{"compound": "GeSSe", "space_group": "I212121", "method": "r²SCAN", "remark": "without LO-TO splitting", "maximum zone-center phonon frequency (no LO-TO splitting) [cm⁻¹]": 382}
{"compound": "Ba4Ga3Si5", "space_group": "P3m1", "method": "PET-OMat-S (machine-learned potential)", "incompressibility [GPa]": 45}
{"compound": "K2RbI3", "space_group": "P-3m1", "method": "r²SCAN", "lowest optical phonon frequency at Γ (imaginary shown as negative) [cm⁻¹]": 41.33, "ε_∞ (isotropic average)": 2.700, "orientationally averaged refractive index in the long-wavelength limit": 1.643, "signed birefringence (n_ε − n_ω)": 0.001}
{"compound": "InCsO2", "space_group": "R3m", "method": "mBJ", "effective mass of electrons [m_e]": 0.39}
{"compound": "Mn3Ca2As2O2", "space_group": "I-4m2", "method": "PBEsol+U", "N(E) within ~0.2 eV of E_F [states/eV per atom]": 0.183, "spin polarization near E_F [%]": -3.00, "maximum atom-resolved spin moment [μ_B]": 4.443}
{"compound": "ordered CuAl0.5Ga0.5SSe", "space_group": "C2", "method": "GGA-PBEsol", "highest zone-center phonon frequency of the computed cell [cm⁻¹]": 411.9, "CuAlSSe–CuGaSSe mixing energy (I212121 endmembers as reference) [meV atom⁻¹]": 1.143}
{"compound": "ZrMo2O8", "space_group": "C2/m", "method": "HSE06+D3(BJ)", "remark": "without LO-TO splitting", "maximum zone-center phonon frequency (no LO-TO splitting) [cm⁻¹]": 1045}
{"compound": "hcp Rh", "system": "4 GPa", "method": "HSE", "remark": "doubtful", "mean Fermi velocity ⟨v_F⟩ [10⁵ m/s]": 4.837}